Simulation summary

compound; case; method; remark; result
clean monoclinic HfO₂(1̄11) surface; one impact of a neutral 25 eV Xe atom, incidence along the surface normal, impact parameter 0.80 Å with respect to O at 1.2 Å depth and 1.59 Å with respect to Hf at 1.2 Å depth, surface temperature 0 K, depth counted downward from the top host atom; r2SCAN molecular dynamics; one trajectory, not a mean; "depth of the projectile (at 60.2 fs) -0.09 Å; depth of the projectile (at 80.1 fs) 0.35 Å; depth of the projectile (at 163.8 fs) 0.03 Å; depth of the projectile (at 220.8 fs) -1.07 Å; depth of the projectile (at 247.8 fs) -1.68 Å; depth of the projectile (at 301.6 fs) -2.90 Å"
reconstructed β-Si₃N₄(0001) surface, free of adsorbates; one impact of a neutral 35 eV Ar atom, θ_i = 0°, aim point 0.1 Å off the centre of the largest gap between the top atoms, impact parameters 0.24 Å to N (1.7 Å below the top) and 1.54 Å to Si (1.9 Å below the top), T = 0 K, depth zero at the host's topmost atom and positive inward; r2SCAN molecular dynamics; one trajectory, not a mean; "depth of the projectile (at 48.2 fs) 1.45 Å; depth of the projectile (at 90 fs) 1.43 Å; depth of the projectile (at 162.4 fs) 0.32 Å; depth of the projectile (at 184.4 fs) -0.33 Å; depth of the projectile (at 200.2 fs) -0.96 Å; depth of the projectile (at 229.6 fs) -2.24 Å"